1. gas-phase dissociative ionization e⁻ + c-C4F7 → C4F6 (SMILES FC1(F)[C]C(F)(F)C1(F)F) + F⁺ + 2 e⁻, parent molecule: heptafluorocyclobutyl radical: ωB97M-V//ωB97X-D3(BJ) (remark: not checked against measurements) thermodynamic threshold energy at 0 K 22.75 eV
2. gas-phase dissociation InMe3(OMe2)⁻ (in loosely held pieces) → InMe3⁻ + Me2O: ωB97M-V//ωB97X-D3(BJ) (remark: not checked against measurements; the ion is at best metastable; a dipole-bound anion wouldn't show in this basis) reaction energy for dissociation at 0 K 0.20 eV
3. zinc-blende SiGe (F-43m), interstitial Fe, an ordered alloy, net spin 3 μB at charge +1 and 2 μB at charge 0: HSE (remark: such values missed their lab check) emission linewidth at 0 K for electron capture by the +1 charge state 0.11 eV, FWHM at 0 K of the luminescence from hole capture by a centre of charge 0 0.12 eV
4. Nb (Im-3m, No. 229), cobalt substitutional (CoNb): RPBE + defect scattering theory (remark: it's magnetic in only some functionals) Δρ<sub>0</sub>/c in the dilute limit 2.55 μΩ cm per at.%
5. gas-phase dissociation Hdmamp⁺ → dmamp⁺ (rearranged) + H, parent molecule: 1-dimethylamino-2-methyl-2-propanol, dmamp: 1-dimethylamino-2-methyl-2-propoxyl radical: ωB97M-V//ωB97X-D3(BJ) (remark: not checked against measurements) reaction energy for dissociation at 0 K 1.67 eV
6. tetragonal (P42/nmc) HfO2 with Ba on 3.12% of the cation sites and compensating vacancies on 1.56% of the O sites, stress-free, one quasi-random Hf31BaO63 cell: r2SCAN+rVV10 (remark: the tetragonal cell is distorted, and is tetragonal only on average) mean q<sub>B</sub>(Ba) 1.54 e, mean q<sub>B</sub>(Hf) 2.73 e, mean q<sub>B</sub>(O) -1.37 e
7. the gas-phase reaction Al(CH3)2Cp → Al(CH3)2 + Cp: optB88-vdW//PBE0-D3(BJ) (remark: not checked against measurements) enthalpy of reaction at 298 K 307.0 kJ mol⁻¹
8. CH<sub>3</sub>CCC(CH<sub>3</sub>)O on CsCl-structured RuSi(110), mixed Ru/Si termination: optB88-vdW//rev-vdW-DF2 (remark: the same calculation in rev-vdW-DF2 missed its lab check on binding energies) harmonic free energy of adsorption at 10 Pa and 200 °C -1.01 eV, harmonic free energy of adsorption at 10 Pa and 300 °C -0.68 eV, harmonic free energy of adsorption at 10 Pa and 400 °C -0.36 eV
9. electron-impact polar dissociation of BiH gas to H⁻ + Bi⁺: CCSD(T)//ωB97X-D3(BJ) (remark: not checked against measurements; an atom's spin-orbit lowering may be too small) thermodynamic threshold energy at 0 K 8.70 eV
10. gas-phase dissociative electron attachment e⁻ + guan → (CH3)2NC(N)NCH(CH3)2 + iPr⁻, parent molecule: the neutral radical of the N,N'-diisopropyl-2-dimethylamidoguanidinato ligand: r2SCAN-D4//ωB97X-D3(BJ) (remark: not checked against measurements) thermodynamic threshold energy at 0 K 3.16 eV
11. non-crystalline Ta<sub>2</sub>O<sub>5</sub> with 4.7 surface OH groups per square nanometer, tetrakis(dimethylamido)hafnium adsorbed, supercell area of 1.27 nm²: ωB97M-V//r2SCAN+rVV10 (remark: not checked against measurements; one patch of a glass that a learned potential made; the slab has a lower form) adsorption energy of the intact molecule, negative when bound -2.30 eV
12. H-passivated Si(001)-(2×1) with rebonded SB step edges, reaction GeH2(g) + H* → GeH3* (insertion in a surface bond) at a surface Si atom that is rebonded to a step, surface supercell of 4.73 nm²: ωB97M-V//r2SCAN+rVV10 (remark: not checked against measurements) activation energy from the adsorbed state 0.45 eV, TS energy vs. separated reactants -0.44 eV, reverse activation barrier E<sub>a</sub>(rev) 1.56 eV
13. S in place of one Mo atom 0.6 Å below the Si-terminated Mo3Si(110) surface, S relaxes off the site: rev-vdW-DF2 (remark: this method missed its lab check on pure metals; metastable, as the impurity lies lower away from the site) E<sub>f</sub>(S_Mo) referenced to H<sub>2</sub>S(g) − H<sub>2</sub>(g) and solid Mo 0.73 eV, segregation energy relative to the equivalent site 4.1 Å below the surface (negative if this site is favored) -0.79 eV
14. an O vacancy near the interface of Al2O3 on Si(001), 5.4 Å into the amorphous Al2O3 from interface 1, the upper (001) face of Si against Al2O3, at a site bonded to 4 Al: HSE (remark: one site in one model) total spin moment in charge state 0 0.00 μ_B, d<sub>min</sub>(Al–Al) across the vacancy, q = 0 2.70 Å
15. reduced-density amorphous InGaZnO<sub>4</sub> (ρ = 5.24 g cm⁻³), O atom (bonded to 2 In and 1 Ga at 1.82 to 2.14 Å), no defects, quench #7: HSE06 on r2SCAN geometries (remark: such values missed their lab check; a learned potential made the glass) ¹⁷O C_Q 6.13 MHz
16. one Sb atom on free-standing monolayer 1H-MoS2 with one S vacancy in the upper face: HSE06+rVV10 on r2SCAN+rVV10 geometries (remark: the same calculation in r2SCAN+rVV10 missed its lab check) E<sub>ads</sub> at the most favorable site, referenced to the isolated atom, positive for binding 3.69 eV, transition-state energy for penetration relative to the free atom 3.92 eV, energy of the lowest-energy site referenced to the adatom on the pristine sheet -3.38 eV, energy of the penetration transition state referenced to the adatom on the pristine sheet 4.22 eV
17. amorphous Ga-Zn oxide (Ga:Zn = 5:1), O atom (bonded to 3 Ga at 1.82 to 1.95 Å) (the higher in coupling of 2 such), defect-free, quenched sample 1: r2SCAN with semicore states (remark: such values missed their lab check; a learned potential made the glass) ¹⁷O C_Q 5.85 MHz
18. amorphous In-Zn-O with In:Zn = 2:1, O atom (neighbours In at 2.08 Å (which has 6 O), In at 2.10 Å (5 O), In at 2.14 Å (5 O); 2.88 Å from the defect) at an O vacancy (charge 0; the missing O was bonded to 3 In; nearest metals In at 1.6 Å, In at 2.0 Å, In at 2.3 Å, In at 3.6 Å and In at 3.6 Å): r²SCAN (remark: not checked against measurements; a learned potential made the glass; it may ionize in a larger cell; with the core hole its sign may differ) initial-state O 1s binding energy relative to the average for oxygen in the defect-free film -0.03 eV, change in the atom's initial-state O 1s binding energy on introducing the defect 0.18 eV
19. the reactant complex of the gas-phase protolysis RhCl(CO)2 + (CH3)3CNH2 → Rh((CH3)3CNH)(CO)2 + HCl, singlet: r2SCAN-D4//ωB97X-D3(BJ) (remark: not checked against measurements) relative enthalpy at 298 K (vs. separated reactants) -172.1 kJ mol⁻¹
20. near-interface oxygen vacancy in a-Al<sub>2</sub>O<sub>3</sub>/a-In<sub>3</sub>GaZn<sub>2</sub>O<sub>8</sub>, a-Al<sub>2</sub>O<sub>3</sub> side of interface 1, d = 2.2 Å: HSE (remark: one site in one model; shallow levels aren't counted; a nearby site is lower; a lower state of another sort isn't counted; a lower structure may be missing) Fermi-level-independent charge state in the band gap of amorphous In<sub>3</sub>GaZn<sub>2</sub>O<sub>8</sub> 2 e
21. a-SiCN:H (21 at.% H, Si<sub>46</sub>N<sub>32</sub>C<sub>26</sub>H<sub>28</sub>), one NH3 molecule, lowest-energy interstitial site of one cell, centre 0.4 Å from the nearest pristine host atom, shortest contact with the host N···Si 1.86 Å, static configuration: r2SCAN+rVV10 (remark: the glass is a bond-switching model; bonds of the glass change; for the intact gas, which may also react with the glass; counted from a lower form of the glass) harmonic vibrational frequency of the guest's highest mode with the glass atoms frozen 3460 cm⁻¹, 2nd highest harmonic frequency of the guest (host atoms fixed) 3270 cm⁻¹, rigid-host harmonic frequency ω of guest mode 3 (in descending order of frequency) 3130 cm⁻¹, 4th highest harmonic vibrational wavenumber of the guest in the rigid glass 1590 cm⁻¹, 5th highest harmonic vibrational wavenumber of the guest in the rigid glass 1560 cm⁻¹, 6th highest harmonic vibrational wavenumber of the guest in the rigid glass 1250 cm⁻¹
22. vacancy of S in free-standing monolayer MoSSe (Janus 2H): r2SCAN+rVV10 q at E<sub>F</sub> = E<sub>VBM</sub> + E<sub>g</sub>/2 0.00 e
23. gaseous SiCpF3, name: (cyclopentadienyl)trifluorosilane: binary-encounter-Bethe (BEB) theory on Hartree-Fock orbitals with an ωB97M-V threshold (remark: not checked against measurements) maximum total electron-impact ionization cross section 14.7 Å², E(σ<sub>max</sub>) for electron-impact ionization 89 eV
24. non-crystalline HfO<sub>2</sub> carrying 6.7 OH per nm² of surface, O atom (bonded to C and Hf, and to Hf of the surface; accepting an H bond from O; one of 3 alike) of intact adsorbed Hf(OMe)4, adsorbed at a surface density of 0.84 × 10¹⁴ per cm²: r2SCAN on r2SCAN+rVV10 geometries (remark: one small patch, and a learned potential made the glass) Bader atomic charge q(O) in the electronic ground state -1.24 e, Bader charge on O in the core-hole state, including the charge of the hole -0.74 e, change in adsorbate Bader electron population from the ground state to the core-hole state (overestimates electron transfer) 0.24, difference between the highest and lowest initial-state O 1s shifts of like atoms 0.18 eV